crystal & system & method & remark & thermochemical threshold energy at 0 K [eV] \\
\hline
reaction CoCl$_{3}$(g) + e⁻ → CoCl$_{2}$⁻(g) + Cl(g) & - & ωB97M-V//ωB97X-D3(BJ) & not checked against measurements & -0.92 \\
the gas-phase dissociative electron attachment e⁻ + OsF3 → OsF2 + F⁻ & - & PBE0-D3(BJ)//ωB97X-D3(BJ) & not checked against measurements & 0.51 \\
gas-phase dissociative electron attachment e⁻ + Hf(MeCp)2Me(OMe) → Hf(MeCp)2(OMe)⁻ + CH3 & - & r2SCAN-D4//ωB97X-D3(BJ) & not checked against measurements & 2.47 \\
the gas-phase dissociative electron attachment e⁻ + AlH2(nBu) → AlH(nBu) + H⁻ & - & B2GP-PLYP-D3(BJ)//ωB97X-D3(BJ) & not checked against measurements & 3.02 \\
gas-phase dissociative ionization e⁻ + SiMe2(SH) → SiMe(SH) + CH3⁺ + 2 e⁻ & - & ωB97M-V//ωB97X-D3(BJ) & not checked against measurements & 11.85 \\
gas-phase dissociative electron attachment e⁻ + nBu → nPr⁻ + CH2 & parent molecule: butyl radical & PBE0-D3(BJ)//ωB97X-D3(BJ) & not checked against measurements & 4.34 \\
reaction HfH$_{3}$Cl(g) + e⁻ → HfH$_{3}$⁻(g) + Cl(g) & - & B2GP-PLYP-D3(BJ)//ωB97X-D3(BJ) & not checked against measurements; a ground state's spin is unsure & 5.14 \\
gas-phase dissociative ionization e⁻ + MoCp(OH) → Mo(OH) + Cp⁺ + 2 e⁻ & - & r2SCAN-D4//ωB97X-D3(BJ) & not checked against measurements & 11.98 \\
gas-phase dissociative electron attachment e⁻ + disilazane → SiH3NHSiH2 + H⁻ & - & CCSD(T)//ωB97X-D3(BJ) & not checked against measurements & 3.16 \\
the gas-phase dissociative ionization e⁻ + MoO2Cl2(NMe3) → MoOCl2(NMe3) + O⁺ + 2 e⁻ & - & PBE0-D3(BJ)//ωB97X-D3(BJ) & not checked against measurements; a ground state's spin is unsure & 19.18 \\
gas-phase dissociative ionization e⁻ + ZrCp2Me2 → ZrCp2Me + CH3⁺ + 2 e⁻ & - & PBE0-D3(BJ)//ωB97X-D3(BJ) & not checked against measurements & 12.51 \\
the gas-phase dissociative electron attachment e⁻ + SiH2Cl2 → SiHCl2 + H⁻ & - & ωB97M-V//ωB97X-D3(BJ) & not checked against measurements & 3.14 \\
gas-phase dissociative electron attachment e⁻ + BH2(OSiMe3) → BH(OSiMe3)⁻ (rearranged) + H & - & r2SCAN-D4//ωB97X-D3(BJ) & not checked against measurements & 2.93 \\
dissociation of an isolated IrO$_{2}$(OH)$_{2}$ molecule into IrO(OH)$_{2}$ and O⁻ upon capture of a free electron & - & r2SCAN-D4//ωB97X-D3(BJ) & not checked against measurements & 2.20 \\
the gas-phase ion-pair formation e⁻ + SiF(NMe2)2 → SiF(NMe2)⁺ + NMe2⁻ + e⁻ & - & r2SCAN-D4//ωB97X-D3(BJ) & not checked against measurements & 10.14 \\
gas-phase NH2⁺ formation via e⁻ + RuCl3(NH2) → RuCl3 + NH2⁺ + 2e⁻ & - & r2SCAN-D4//ωB97X-D3(BJ) & not checked against measurements & 13.47 \\
gas-phase ion-pair formation e⁻ + GaMe2(SiH3) → GaMe2⁺ + SiH3⁻ + e⁻ & - & B2GP-PLYP-D3(BJ)//ωB97X-D3(BJ) & not checked against measurements & 7.57 \\
Au–O bond cleavage on electron attachment to gas-phase AuO giving O⁻ and neutral Au & - & B2GP-PLYP-D3(BJ)//ωB97X-D3(BJ) & not checked against measurements; includes a large, rough spin-orbit shift & 0.67 \\
In⁻ formation via the gas-phase ion-pair process In(OH$_{2}$) + e → In⁻ + H$_{2}$O⁺ + e & - & r2SCAN-D4//ωB97X-D3(BJ) & not checked against measurements; an atom's spin-orbit lowering may be too small & 12.07 \\
dissociative (e,2e) reaction of gas-phase SiHFI$_{2}$ leading to neutral SiHI$_{2}$ and the F⁺ ion & - & r2SCAN-D4//ωB97X-D3(BJ) & not checked against measurements & 23.66 \\
the gas-phase dissociative ionization e⁻ + WF6(PMe3) → WF6⁺ + PMe3 + 2 e⁻ & - & PBE0-D3(BJ)//ωB97X-D3(BJ) & not checked against measurements & 14.39 \\
the gas-phase dissociative ionization e⁻ + GaCl2(SMe) → GaCl2 + SMe⁺ + 2 e⁻ & - & PBE0-D3(BJ)//ωB97X-D3(BJ) & not checked against measurements & 12.31 \\
the gas-phase dissociative electron attachment e⁻ + Ir(O)H → IrO⁻ + H & - & B2GP-PLYP-D3(BJ)//ωB97X-D3(BJ) & not checked against measurements & 0.98 \\
gas-phase dissociative electron attachment e⁻ + IrCp(py) → IrCp⁻ + pyridine & py: pyridine & PBE0-D3(BJ)//ωB97X-D3(BJ) & not checked against measurements & 2.51 \\
the gas-phase dissociative ionization e⁻ + SiHI2 → SiI2 + H⁺ + 2 e⁻ & - & PBE0-D3(BJ)//ωB97X-D3(BJ) & not checked against measurements & 15.79 \\
gas-phase dissociative electron attachment e⁻ + PH2(iPr) → PH(iPr) + H⁻ & - & PBE0-D3(BJ)//ωB97X-D3(BJ) & not checked against measurements & 2.72 \\
gas-phase dissociative electron attachment e⁻ + tBuF → tBu⁻ + F & parent molecule: tert-butyl fluoride & CCSD(T)//ωB97X-D3(BJ) & not checked against measurements & 4.99 \\
gas-phase ion-pair formation e⁻ + BCl2(NHtBu) → BCl2⁻ + NHtBu⁺ (rearranged) + e⁻ & - & ωB97M-V//ωB97X-D3(BJ) & not checked against measurements & 9.13 \\
reaction InHF$_{2}$(g) + e⁻ → InHF⁻(g) + F(g) & - & r2SCAN-D4//ωB97X-D3(BJ) & not checked against measurements & 2.82 \\
the gas-phase ion-pair formation e⁻ + SiH2F(NsBu2) → SiHF(NsBu2)⁺ + H⁻ + e⁻ & - & r2SCAN-D4//ωB97X-D3(BJ) & not checked against measurements & 9.29 \\
reaction RuOBr$_{3}$(g) + e⁻ → RuBr$_{3}$⁻(g) + O(g) & - & B2GP-PLYP-D3(BJ)//ωB97X-D3(BJ) & not checked against measurements & 1.09 \\
the gas-phase dissociative electron attachment e⁻ + SiF(NMe2) → Si(NMe2) + F⁻ & - & CCSD(T)//ωB97X-D3(BJ) & not checked against measurements & 2.98 \\